NaCa2LaS4 [Cmmm]
functional: an optimally tuned hybrid (PBE-based)
tuned short-range Fock exchange fraction α: 35.3 %
spread of the WF selected for tuning: 2.35 Å²

PbPtF6 [R-3m]
functional: an optimally tuned hybrid (PBE-based)
tuned short-range Fock exchange fraction α: 38.0 %
spread of the WF selected for tuning: 3.03 Å²

SnIBr [Pnma]
functional: an optimally tuned hybrid (PBE-based)
tuned short-range Fock exchange fraction α: 35.0 %
spread of the WF selected for tuning: 3.43 Å²

K2HfI6 [Fm-3m]
functional: an optimally tuned hybrid (PBE-based)
tuned short-range Fock exchange fraction α: 45.9 %
spread of the WF selected for tuning: 2.41 Å²

RbSb [P212121]
functional: an optimally tuned hybrid (PBE-based)
tuned short-range Fock exchange fraction α: 27.5 %
spread of the WF selected for tuning: 7.86 Å²

Ba2LuO3Br [P4/nmm]
functional: an optimally tuned hybrid (PBE-based)
tuned short-range Fock exchange fraction α: 24.7 %
spread of the WF selected for tuning: 1.59 Å²

CdCO3 [R32]
functional: an optimally tuned hybrid (PBE-based)
tuned short-range Fock exchange fraction α: 31.2 %
spread of the WF selected for tuning: 2.16 Å²

TlAlF4 [I4/mcm]
functional: an optimally tuned hybrid (PBE-based)
tuned short-range Fock exchange fraction α: 57.4 %
spread of the WF selected for tuning: 1.00 Å²

KCdCl3 [Pnma]
functional: an optimally tuned hybrid (PBE-based)
tuned short-range Fock exchange fraction α: 47.9 %
spread of the WF selected for tuning: 1.43 Å²

PbFCl-type PbIF
functional: an optimally tuned hybrid (PBE-based)
tuned short-range Fock exchange fraction α: 36.1 %
spread of the WF selected for tuning: 3.38 Å²

AcTaO4 [I41/a]
functional: an optimally tuned hybrid (PBE-based)
tuned short-range Fock exchange fraction α: 26.1 %
spread of the WF selected for tuning: 1.12 Å²

wurtzite ZnS
functional: an optimally tuned hybrid (PBE-based)
tuned short-range Fock exchange fraction α: 31.7 %
spread of the WF selected for tuning: 1.99 Å²

Tl2PdCl6 [Fm-3m]
functional: an optimally tuned hybrid (PBE-based)
tuned short-range Fock exchange fraction α: 32.2 %
spread of the WF selected for tuning: 1.55 Å²

CdTa2O6 [P-31m]
functional: an optimally tuned hybrid (PBE-based)
tuned short-range Fock exchange fraction α: 23.8 %
spread of the WF selected for tuning: 1.09 Å²

rhombohedral perovskite LaGaO3
functional: an optimally tuned hybrid (PBE-based)
tuned short-range Fock exchange fraction α: 24.2 %
spread of the WF selected for tuning: 1.52 Å²

GaAl(BO3)2 [R-3]
functional: an optimally tuned hybrid (PBE-based)
tuned short-range Fock exchange fraction α: 32.5 %
spread of the WF selected for tuning: 0.85 Å²

K2MoO4 [Fd-3m]
functional: an optimally tuned hybrid (PBE-based)
tuned short-range Fock exchange fraction α: 27.9 %
spread of the WF selected for tuning: 3.13 Å²

SrBeF4 [I41/a]
functional: an optimally tuned hybrid (PBE-based)
tuned short-range Fock exchange fraction α: 46.5 %
spread of the WF selected for tuning: 0.57 Å²

Sr2BiTaO6 [P21/c]
functional: an optimally tuned hybrid (PBE-based)
tuned short-range Fock exchange fraction α: 22.9 %
spread of the WF selected for tuning: 1.29 Å²

cotunnite-type SrH2
functional: an optimally tuned hybrid (PBE-based)
tuned short-range Fock exchange fraction α: 37.4 %
spread of the WF selected for tuning: 1.84 Å²

Rb2LiAs7 [R3]
functional: an optimally tuned hybrid (PBE-based)
tuned short-range Fock exchange fraction α: 28.2 %
spread of the WF selected for tuning: 5.33 Å²

CsLi3Te2 [P4/nmm]
functional: an optimally tuned hybrid (PBE-based)
tuned short-range Fock exchange fraction α: 44.9 %
spread of the WF selected for tuning: 3.34 Å²

NaCaSb [F-43m]
functional: an optimally tuned hybrid (PBE-based)
tuned short-range Fock exchange fraction α: 42.8 %
spread of the WF selected for tuning: 3.58 Å²

LiBiSe2 [P-3m1]
functional: an optimally tuned hybrid (PBE-based)
tuned short-range Fock exchange fraction α: 23.0 %
spread of the WF selected for tuning: 3.61 Å²